DFT results

## Pbcm CaNb2O4(100) on I-42d CuGaSe2(101)
r²SCAN+rVV10 with HSE06 band edges results
barrier height for holes going from CaNb2O4 to CuGaSe2: 0.534 eV
barrier height for electrons going from CuGaSe2 to CaNb2O4: 1.26 eV

## I41/a BaMoO4(001) on Pnma LaYO3(100)
r²SCAN+rVV10 with HSE06 band edges results
barrier height for holes going from BaMoO4 to LaYO3: -1.41 eV
barrier height for electrons going from LaYO3 to BaMoO4: -2.24 eV

## I4/mmm CsAuCl3(100) on P3121 Te(10-10)
r²SCAN+rVV10 with HSE06 band edges results
barrier height for holes going from CsAuCl3 to Te: -0.898 eV
barrier height for electrons going from Te to CsAuCl3: -0.470 eV

## F-43m ZnS(110)/Fm-3m CaF2(110) heterointerface, coincidence cell 2
r²SCAN+rVV10 with HSE06 band edges results
barrier height for holes going from ZnS to CaF2: 4.20 eV
barrier height for electrons going from CaF2 to ZnS: -1.88 eV

## Pn-3m Cu2O(110)/Imma Zn2SnO4(010) [spinel (110)] heterointerface
r²SCAN+rVV10 with HSE06 band edges results
barrier height for holes going from Cu2O to Zn2SnO4: 1.14 eV
barrier height for electrons going from Zn2SnO4 to Cu2O: 0.271 eV

## Fm-3m CaF2(110) on P212121 Ag2GeO3(001)
r²SCAN+rVV10 with HSE06 band edges results
barrier height for holes going from CaF2 to Ag2GeO3: -3.83 eV
barrier height for electrons going from Ag2GeO3 to CaF2: 4.42 eV

## P4mm PbTiO3(100)/F-43m BeSe(110) heterointerface
r²SCAN+rVV10 with HSE06 band edges results
barrier height for holes going from PbTiO3 to BeSe: -1.26 eV
barrier height for electrons going from BeSe to PbTiO3: -1.74 eV

## C2/c Nb2O5(001)/I-42d CuInSe2(110) heterointerface, coincidence cell 2
r²SCAN+rVV10 with HSE06 band edges results
barrier height for holes going from Nb2O5 to CuInSe2: -3.20 eV
barrier height for electrons going from CuInSe2 to Nb2O5: 0.166 eV

## P-3m1 Pr2O2Se(0001)/Immm Sr2PdO3(001) heterointerface
r²SCAN+rVV10 with HSE06 band edges results
remark: 4f levels left out
barrier height for holes going from Pr2O2Se to Sr2PdO3: 0.874 eV
barrier height for electrons going from Sr2PdO3 to Pr2O2Se: 1.85 eV

## Fm-3m CdF2(111)/P-3m1 TiS2(0001) heterointerface
r²SCAN+rVV10 with HSE06 band edges results
barrier height for holes going from CdF2 to TiS2: -2.83 eV
barrier height for electrons going from TiS2 to CdF2: 1.78 eV

## I4/mcm SrS2(001)/P63mc CdS(10-10) heterointerface
r²SCAN+rVV10 with HSE06 band edges results
barrier height for holes going from SrS2 to CdS: 0.671 eV
barrier height for electrons going from CdS to SrS2: 0.855 eV

## Cmc21 Zn2PN3(100) on Pca21 HfO2(210)
r²SCAN+rVV10 with HSE06 band edges results
barrier height for holes going from Zn2PN3 to HfO2: 1.65 eV
barrier height for electrons going from HfO2 to Zn2PN3: -0.182 eV

## R-3m NiBr2(0001)/Fd-3m Si(110) heterointerface, coincidence cell 2
r²SCAN+rVV10 with HSE06 band edges results
barrier height for holes going from NiBr2 to Si: -1.60 eV
barrier height for electrons going from Si to NiBr2: 0.564 eV

## R-3m RbNdS2(0001)/P63/mmc MoTe2(0001) heterointerface
r²SCAN+rVV10 with HSE06 band edges results
remark: 4f levels left out
barrier height for holes going from RbNdS2 to MoTe2: 0.661 eV
barrier height for electrons going from MoTe2 to RbNdS2: 2.53 eV

## Pnma YAlO3(100)/Fd-3m La2Zr2O7(110) heterointerface, coincidence cell 2
r²SCAN+rVV10 with HSE06 band edges results
barrier height for holes going from YAlO3 to La2Zr2O7: -0.916 eV
barrier height for electrons going from La2Zr2O7 to YAlO3: 0.893 eV

## F-43m AlAs(110)/R-3c AlF3(10-14) heterointerface
r²SCAN+rVV10 with HSE06 band edges results
barrier height for holes going from AlAs to AlF3: 6.95 eV
barrier height for electrons going from AlF3 to AlAs: -1.82 eV

## Imma Zn2SnO4(101) [spinel (111)] on Pnnm InS(101)
r²SCAN+rVV10 with HSE06 band edges results
barrier height for holes going from Zn2SnO4 to InS: -1.91 eV
barrier height for electrons going from InS to Zn2SnO4: -0.980 eV

## Pnma LaGaO3(001)/Pnma NdRhO3(100) heterointerface
r²SCAN+rVV10 with HSE06 band edges results
remark: 4f levels left out
barrier height for holes going from LaGaO3 to NdRhO3: -1.49 eV
barrier height for electrons going from NdRhO3 to LaGaO3: 1.75 eV

## Pcca BiGaO3(001)/P4/nmm SnO(001) heterointerface
r²SCAN+rVV10 with HSE06 band edges results
barrier height for holes going from BiGaO3 to SnO: -2.36 eV
barrier height for electrons going from SnO to BiGaO3: 0.342 eV

## P-3m1 Rb2PtC2(10-10)/P-3m1 La2O3(01-11) heterointerface
r²SCAN+rVV10 with HSE06 band edges results
barrier height for holes going from Rb2PtC2 to La2O3: 3.29 eV
barrier height for electrons going from La2O3 to Rb2PtC2: -0.498 eV

## R3m InSe(0001)/P-3m1 Mg3Sb2(0001) heterointerface, coincidence cell 2
r²SCAN+rVV10 with HSE06 band edges results
barrier height for holes going from InSe to Mg3Sb2: -1.62 eV
barrier height for electrons going from Mg3Sb2 to InSe: -1.01 eV

## Fm-3m GeTe(110)/Ama2 Sr2GeSe4(010) heterointerface
r²SCAN+rVV10 with HSE06 band edges results
barrier height for holes going from GeTe to Sr2GeSe4: 1.21 eV
barrier height for electrons going from Sr2GeSe4 to GeTe: -1.14 eV

## Fdd2 PtF4(110)/P-3m1 SnSe2(0001) heterointerface
r²SCAN+rVV10 with HSE06 band edges results
barrier height for holes going from PtF4 to SnSe2: -1.57 eV
barrier height for electrons going from SnSe2 to PtF4: 0.460 eV

## Pm-3m KMgH3(110)/P-3m1 BaMg2Bi2(10-11) heterointerface
r²SCAN+rVV10 with HSE06 band edges results
barrier height for holes going from KMgH3 to BaMg2Bi2: -2.89 eV
barrier height for electrons going from BaMg2Bi2 to KMgH3: 0.160 eV